Task: estimate the r²SCAN result for LaNiGa2 in Cmmm.
Answer: B0 91 GPa

Task: estimate the r²SCAN+rVV10 result for Tb3AlC in Pm-3m.
Answer: B0 83 GPa

Task: estimate the r²SCAN result for LaCu3Si2 in P6/mmm.
Answer: B0 113 GPa

Task: estimate the r²SCAN result for Ag6ZnIn3 in P21/m.
Answer: B0 81 GPa

Q: What does r²SCAN give for ScPdIn2 in I4/mmm?
A: The B0 is 84 GPa.

Task: estimate the r²SCAN result for Sr2Pd12Ga7 in P-6.
Answer: B0 122 GPa

Q: What does r²SCAN+rVV10 give for ZnInGaS4 in I-4?
A: The B0 is 47 GPa.

Q: What does r²SCAN+rVV10 give for GeAsTe2 in P4/mmm?
A: The B0 is 61 GPa.

Q: What does r²SCAN give for SrPb2O3 in Pnma?
A: The B0 is 25 GPa.

Q: What does r²SCAN give for Pd3Pt4Zn in C2/m?
A: The B0 is 221 GPa.

Task: estimate the LDA result for ScPd6Si4 in P-6m2.
Answer: B0 196 GPa

Q: What does r²SCAN+rVV10 give for Ti2Si2O7 in C2/m?
A: The B0 is 180 GPa.